Formula, Symmetry, Functional, Result
BaB2C2, "P4/mbm, No. 127", r2SCAN, ⟨q_Bader⟩(Ba) 1.38 e; ⟨q_Bader⟩(B) 1.81 e; ⟨q_Bader⟩(C) -2.50 e
NbCrAlC, "P63mc, No. 186", r2SCAN, maximum integrated spin magnetization within an atomic sphere 1.79 μB; energy of the lowest competing magnetic order relative to the lowest altermagnetic order -22 meV per magnetic atom